Computed values

According to r²SCAN + T-matrix and Boltzmann transport, a substitutional Cd impurity at the Si site in zinc-blende Ge0.5Si0.5 (ordered host, 1×10²⁰ defects per cm³ in charge state -2, excluding free-carrier scattering) (remark: this method missed its lab check on dopants that give free carriers; the real, disordered material conducts heat much less well) has an average defect scattering rate of 0.5 THz phonons from mass contrast alone of 0.014 ns⁻¹, an average defect scattering rate of 1 THz phonons from mass contrast alone of 0.26 ns⁻¹, an average defect scattering rate of 1.5 THz phonons from mass contrast alone of 2.0 ns⁻¹, an average defect scattering rate of 2 THz phonons from mass contrast alone of 14 ns⁻¹, an average defect scattering rate of 3 THz phonons from mass contrast alone of 49 ns⁻¹ and an average defect scattering rate of 4 THz phonons from mass contrast alone of 23 ns⁻¹.